1. Mo2Rh9Pd [P4/mmm]: DFT-r2SCAN real relative permittivity (n² − k²) at 633 nm -26, imaginary dielectric function ε2(633 nm) 45
2. cubic HfTaZn4 [F-43m]: DFT-r2SCAN real relative permittivity (n² − k²) at 633 nm -0.76, imaginary dielectric function ε2(633 nm) 17
3. Y3Pd5 [Cmcm]: DFT-r2SCAN real relative permittivity (n² − k²) at 633 nm -0.55, imaginary dielectric function ε2(633 nm) 16
4. monoclinic Y6SnGe2Se3 [C2/m]: r2SCAN+rVV10 real relative permittivity (n² − k²) at 633 nm 4.8, imaginary dielectric function ε2(633 nm) 9.7
5. tetragonal Ba2SbTe5 [I4mm]: r2SCAN+rVV10 real relative permittivity (n² − k²) at 633 nm 0.23, imaginary dielectric function ε2(633 nm) 5.8
6. monoclinic Mg3Pd2Au2 [C2/m]: DFT-r2SCAN real relative permittivity (n² − k²) at 633 nm -11, imaginary dielectric function ε2(633 nm) 10
7. Sr4PdGa3 [Pmm2]: DFT-r2SCAN real relative permittivity (n² − k²) at 633 nm -3.4, imaginary dielectric function ε2(633 nm) 10
8. orthorhombic YNi2Ga [Pmma]: DFT-r2SCAN real relative permittivity (n² − k²) at 633 nm -7.1, imaginary dielectric function ε2(633 nm) 16
9. Tm3Rh3Ga8 [Immm]: DFT-r2SCAN real relative permittivity (n² − k²) at 633 nm 2.6, imaginary dielectric function ε2(633 nm) 22
10. orthorhombic Ba2MgZn3 [Cmcm]: DFT-r2SCAN real relative permittivity (n² − k²) at 633 nm -2.9, imaginary dielectric function ε2(633 nm) 19
11. tetragonal Hf2Pd9Te [P4/mmm]: DFT-r2SCAN real relative permittivity (n² − k²) at 633 nm 15, imaginary dielectric function ε2(633 nm) 26
12. tetragonal Hf2CoNi [P4/mmm]: DFT-r2SCAN real relative permittivity (n² − k²) at 633 nm 1.3, imaginary dielectric function ε2(633 nm) 15
13. orthorhombic ScAuAl2 [Cmcm]: DFT-r2SCAN real relative permittivity (n² − k²) at 633 nm 1.2, imaginary dielectric function ε2(633 nm) 20
14. hexagonal LaMgNi8B2 [P6/mmm]: DFT-r2SCAN real relative permittivity (n² − k²) at 633 nm -6.9, imaginary dielectric function ε2(633 nm) 26
15. rhombohedral La6RhIrIn2 [R-3]: DFT-r2SCAN real relative permittivity (n² − k²) at 633 nm -2.8, imaginary dielectric function ε2(633 nm) 21
16. cubic Au2HfAl [Fm-3m]: DFT-r2SCAN real relative permittivity (n² − k²) at 633 nm -5.3, imaginary dielectric function ε2(633 nm) 24
17. tetragonal Hf2RhGe2 [P4/mbm]: DFT-r2SCAN real relative permittivity (n² − k²) at 633 nm 8.9, imaginary dielectric function ε2(633 nm) 19
18. tetragonal Nb5Mo4Au [P4/mmm]: DFT-r2SCAN real relative permittivity (n² − k²) at 633 nm -8.5, imaginary dielectric function ε2(633 nm) 28
19. cubic MgMoRu2 [Fm-3m]: DFT-r2SCAN real relative permittivity (n² − k²) at 633 nm 25, imaginary dielectric function ε2(633 nm) 51
20. tetragonal La2Ir4CuSn3 [P-4m2]: DFT-r2SCAN real relative permittivity (n² − k²) at 633 nm -2.1, imaginary dielectric function ε2(633 nm) 18
21. tetragonal SrAu12 [I4/mmm]: DFT-r2SCAN real relative permittivity (n² − k²) at 633 nm -10, imaginary dielectric function ε2(633 nm) 9.1
22. C15 ScAl2: DFT-r2SCAN real relative permittivity (n² − k²) at 633 nm -3.4, imaginary dielectric function ε2(633 nm) 41
23. tetragonal SmIr4B4 [P42/n]: DFT-r2SCAN real relative permittivity (n² − k²) at 633 nm 11, imaginary dielectric function ε2(633 nm) 19
24. Sr2Pd5Sb2 [P4/mmm]: DFT-r2SCAN real relative permittivity (n² − k²) at 633 nm 3.9, imaginary dielectric function ε2(633 nm) 9.7
25. monoclinic Pd6Au2Zn [C2/m]: DFT-r2SCAN real relative permittivity (n² − k²) at 633 nm -11, imaginary dielectric function ε2(633 nm) 19
26. monoclinic La4RhPtBr2 [P2/m]: r2SCAN+rVV10 real relative permittivity (n² − k²) at 633 nm 2.1, imaginary dielectric function ε2(633 nm) 6.4
27. trigonal CaLaPd2Cu2 [P-3m1]: DFT-r2SCAN real relative permittivity (n² − k²) at 633 nm 2.7, imaginary dielectric function ε2(633 nm) 14
28. rhombohedral YMgZr2Ir4 [R-3m]: DFT-r2SCAN real relative permittivity (n² − k²) at 633 nm -1.6, imaginary dielectric function ε2(633 nm) 14
29. tetragonal Y2ScAgN [P4/mmm]: DFT-r2SCAN real relative permittivity (n² − k²) at 633 nm 6.3, imaginary dielectric function ε2(633 nm) 8.9
30. rhombohedral CaCu9In2 [R-3m]: DFT-r2SCAN real relative permittivity (n² − k²) at 633 nm -14, imaginary dielectric function ε2(633 nm) 15
31. hexagonal SrMn2Pt3 [P6/mmm]: DFT-r2SCAN real relative permittivity (n² − k²) at 633 nm -3.2, imaginary dielectric function ε2(633 nm) 23
32. tetragonal SrCaPd2 [P4/mmm]: DFT-r2SCAN real relative permittivity (n² − k²) at 633 nm -10, imaginary dielectric function ε2(633 nm) 11